Computed values

Q: What does ωB97M-V/SMD//B3LYP-D4 give for the splitting of the Si–Cl bond in Si(SiH₃)₃–Cl (a cluster mimicking Si after halogen-based etching) on reaction with HF under aqueous conditions (microsolvated by 3 extra waters, 1 mol/L etchant, associative route) (remark: this method missed its lab check; rough, as its top isn't a saddle; a lower path may exist)?
A: The largest free energy barrier at 25 °C measured from the reactants or any preceding minimum is 61.2 kJ mol⁻¹, the log10 of the pseudo-first-order Eyring rate constant per bond in s⁻¹ at 25 °C and 1 mol/L etchant is 2.1 and the log_10 of the per-bond second-order Eyring rate constant (M⁻¹ s⁻¹) at 25 °C in the dilute limit is 2.1.

Task: estimate the r2SCAN-D4/SMD//B3LYP-D4 result for the aqueous cleavage of the Si-O bond of Si(OH)3-OSi(OH)3 (a cluster model of SiO2) by water (helped by acetic acid) (3 additional explicit H₂O, etchant at 1 mol L⁻¹, alternative pathway (associative) rather than the lowest found) (remark: this method missed its lab check).
Answer: largest free energy barrier at 25 °C measured from the reactants or any preceding minimum 73.9 kJ mol⁻¹

Q: What does PBE0-D3(BJ)/SMD//B3LYP-D4 give for the breaking of the Si-Ge bond in a cluster model of SiGe, Si(GeH₃)₂(OH)-GeH₃, on reaction with F⁻ in the aqueous phase (microsolvated by 3 extra waters, 1 mol/L etchant, associative route) (remark: this method missed its lab check; ωB97M-V's barriers for Ge and SiGe are far above those from measured etch rates)?
A: The largest free energy barrier at 25 °C measured from the reactants or any preceding minimum is 53.8 kJ mol⁻¹ and the log10 of the pseudo-first-order Eyring rate constant per bond in s⁻¹ at 25 °C and 1 mol/L etchant is 3.4.

Task: estimate the ωB97M-V/SMD//B3LYP-D4 result for the attack of aqueous H₃PO₄ that severs the Zn–O bond of Zn(OH)(H₂O)₂–OIn(OH)₂(H₂O) (a molecular model of indium, gallium, zinc or tin oxides such as IGZO or ITO) (3 extra explicit H2O, [etchant] = 1 M, incoming ligand coordinates to the metal first) (remark: this method missed its lab check; the metal has fewer neighbors than in many solids, so may react far more easily than its film; the metal may hold too few waters; ωB97M-V's barriers on metals are below measured ones; forms with a further bridge, which can be much lower, were left out).
Answer: largest free energy barrier at 25 °C measured from the reactants or any preceding minimum 33.3 kJ mol⁻¹ and log10 of the pseudo-first-order Eyring rate constant per bond in s⁻¹ at 25 °C and 1 mol/L etchant 7.0

Q: What does LC-ωPBE-D3(BJ)/SMD//B3LYP-D4 give for Hf–O bond breaking mediated by two HF in the HfO₂ model compound Hf(OH)₃-OHf(OH)₃ in water (3 additional explicit water molecules, 1 M pre-associated etchant, alternative to the lowest pathway found, incoming group binds to the metal first) (remark: this method missed its lab check; the metal has fewer neighbors than in many solids, so may react far more easily than its film; the metal may hold too few waters; ωB97M-V's barriers on metals are below measured ones; forms with a further bridge, which can be much lower, were left out)?
A: The largest free energy barrier at 25 °C measured from the reactants or any preceding minimum is 66.3 kJ mol⁻¹.

Q: What does PBE0-D3(BJ)/SMD//B3LYP-D4 give for the aqueous reaction of HF with Si(NH₂)₃–NH₂ (a molecular model of silicon nitride) to cleave the Si–N linkage (microsolvated by 3 extra waters, 1 mol/L etchant, associative route) (remark: this method missed its lab check; ωB97M-V's Si-N barriers are far below those from measured etch rates)?
A: The largest free energy barrier at 25 °C measured from the reactants or any preceding minimum is 21.1 kJ mol⁻¹ and the log10 of the pseudo-first-order Eyring rate constant per bond in s⁻¹ at 25 °C and 1 mol/L etchant is 9.1.

Task: estimate the LC-ωPBE-D3(BJ)/SMD//B3LYP-D4 result for water-induced Ge–Si bond scission in aqueous GeH(GeH₃)₂-SiH₃ (a molecular model of SiGe) (3 additional explicit water molecules, pure water, direct pathway without an adduct) (remark: this method missed its lab check; ωB97M-V's barriers for Ge and SiGe are far above those from measured etch rates).
Answer: largest free energy barrier at 25 °C measured from the reactants or any preceding minimum 215.9 kJ mol⁻¹ and per-bond log10 TST rate (rate in s⁻¹) in water alone at T = 25 °C -25.0

Task: estimate the LC-ωPBE-D3(BJ)/SMD//B3LYP-D4 result for the Si(NHSiH₃)₂F-NHSiH₃ + H2O reaction in aqueous solution (Si–N cleavage, silicon nitride cluster model) (+3 explicit H2O, pure H2O, associative, not the lowest path found) (remark: this method missed its lab check; ωB97M-V's Si-N barriers are far below those from measured etch rates).
Answer: largest free energy barrier at 25 °C measured from the reactants or any preceding minimum 67.7 kJ mol⁻¹